r2SCAN+SOC run on Pt₂CoAl₃ [P4/mmm], -1.5% [110] uniaxial strain finished: density of states within about 0.2 eV of the Fermi level = 0.379 states/eV per atom, energy relative to the unstrained cell = 1.915 meV/atom, uniaxial stress, positive in tension = -3.010 GPa
r²SCAN run on CrB-type YGe finished: density of states within about 0.2 eV of the Fermi level = 0.457 states/eV per atom, mean Fermi velocity = 4.985 10⁵ m/s, Drude plasma energy (mean over directions) = 3.874 eV, resistivity times mean free path, ρλ (mean over directions) = 18.28 10⁻¹⁶ Ω m²
LDA run on Ge₄SiC₃ [P3m1] finished: density of states within about 0.2 eV of the Fermi level = 0.174 states/eV per atom
r²SCAN run on RhCoP [P4/nmm] finished: density of states within about 0.2 eV of the Fermi level = 0.738 states/eV per atom
HSE06 run on SrZnSi [P63/mmc] finished: density of states within about 0.2 eV of the Fermi level = 0.110 states/eV per atom
optPBE-vdW run on YCuP [P-6m2] finished: density of states within about 0.2 eV of the Fermi level = 0.488 states/eV per atom, mean Fermi velocity = 4.320 10⁵ m/s, Drude plasma energy (mean over directions) = 3.856 eV, Drude plasma energy (in the basal plane) = 3.939 eV, Drude plasma energy (along c) = 3.684 eV, resistivity times mean free path, ρλ (mean over directions) = 15.14 10⁻¹⁶ Ω m²
r2SCAN-L run on WMoO4 [Cmmm], -0.75% uniaxial strain along [001] finished: density of states within about 0.2 eV of the Fermi level = 0.305 states/eV per atom, energy relative to the unstrained cell = 0.832 meV/atom, uniaxial stress, positive in tension = -3.015 GPa
HSE06 run on Ga₄AlN₂As₃ [R3m] finished: density of states within about 0.2 eV of the Fermi level = 0.064 states/eV per atom
r2SCAN+SOC run on NbTaAl [Imma], keeping the NbWAl lattice finished: density of states within about 0.2 eV of the Fermi level = 0.661 states/eV per atom
LDA run on HfIrSn [F-43m] finished: density of states within about 0.2 eV of the Fermi level = 1.350 states/eV per atom, mean Fermi velocity = 2.559 10⁵ m/s, shear modulus (Hill average) = 48.96 GPa, Young's modulus (Hill average) = 134.6 GPa, elastic constant C11 = 253.5 GPa, elastic constant C12 = 142.5 GPa
sX-LDA run on PdAg [Pm-3m] (remark: doubtful) finished: density of states within about 0.2 eV of the Fermi level = 0.159 states/eV per atom
vdW-DF2 run on ordered Rb₀.₅Na₀.₅InSi [P4mm], keeping the KNaIn₂Si₂ lattice finished: density of states within about 0.2 eV of the Fermi level = 0.316 states/eV per atom